Formula; Case; Theory; Remark; Quadrupole coupling C_Q of ¹⁷O [MHz]; Field-gradient asymmetry η
InGaZnO4 in the amorphous phase; "O atom (bonded to 1 In, 2 Ga and 1 Zn; 3.16 Å from the defect) at an O vacancy (charge 0; the missing O was bonded to 2 In and 1 Ga; nearest metals Ga at 1.7 Å, In at 1.9 Å, In at 2.7 Å, In at 3.5 Å and In at 3.6 Å)"; r²SCAN; "such values missed their lab check; a learned potential made the glass"; 4.12; 0.79